Calculated properties

We ran DFT (r2SCAN) on the (10-10) surface of Li2TlAsI6 [R-3] (8.3 Å film) and found that its E_surf is 0.1 J m-2. When NiPd [P3m1] is calculated with MEAM (force field), the incompressibility is 187 GPa.